Compound & Symmetry & Theory & Remark & Highest Γ-point phonon frequency [cm^-1] \\
\hline
TaVW$_{2}$ & P4/mmm, No. 123 & r2SCAN & without LO-TO splitting & 268 \\